Computed values

[DFT (PBEsol)] Ge1 Mg1 O4 Zn2 [Cm, #8]: volume per atom = 12.2 A^3/atom